HSE06 on r²SCAN geometries predicts that an O atom (bonded to 4 In; 3.71 Å from the defect) at interstitial H (charge +1; as a hydroxyl; nearest metals In at 2.7 Å, In at 2.8 Å, In at 2.9 Å, In at 2.9 Å and In at 3.0 Å) in amorphous In-Ga-Zn-O (In:Ga:Zn = 2:3:1) (remark: such values missed their lab check; a learned potential made the glass; the sign means little, as η is near 1) has a ¹⁷O quadrupolar coupling constant C_Q of -2.52 MHz.

LC-ωPBE-D3(BJ)/SMD//B3LYP-D4 gives the aqueous cleavage of the Ga-As bond of Ga(OH)2(H2O)-AsH2 (a cluster model of GaAs) by acid hydrolysis with H3O⁺ (1 further explicit water, etchant at 1 mol/L, hydrolysis) (remark: this method missed its lab check; the vibrations don't confirm a saddle; includes the metal's uptake of water; the metal may hold too few waters; with so few waters the separated reactants lie too high, so the etchant seems too reactive) a ΔG of TS2 vs. separated reactants (Ga–As cleavage, 25 °C) of 6.5 kJ mol⁻¹.

HSE06-D3(BJ)//r²SCAN+rVV10 gives the reaction [C5H9O2]* + Hf(NMe2)4 → NMe2* + [C5H9O2]Hf(NMe2)3 (Hf(NMe2)4 = tetrakis(dimethylamido)hafnium) at a full inhibitor layer of pivalic acid (bound by tBuCOOH + NH2* → C5H9O2* + NH3; 3.4 per nm²) on amorphous Si3N4 with surface densities of 4.3 NH2 and 4.3 NH per nm² (1.16 nm² cell) (remark: not checked against measurements; from a constrained structure, not a true saddle; its edge-sharing tetrahedra may be unusually reactive; one patch of a glass that a learned potential made; other bonds change too; the slab has a lower form) an E_TS relative to the separated reactants of 5.64 eV and an E_a from the adsorbed state of 6.31 eV.

DD-PBE0 predicts that nitrogen substituting for oxygen in amorphous indium gallium zinc oxide (In:Ga:Zn = 1:2:1) (at an O site originally bonded to Ga at 1.86 Å, In at 2.06 Å, In at 2.16 Å, Fermi level at the conduction band minimum, against ½N2 and ½O2) (remark: a learned potential made the glass; not checked against measurements, and a related check on crystals missed; a single hole may be bound too weakly; one site in one model; may include the glass's own relaxation) has a formation energy in charge state 0 of 4.66 eV.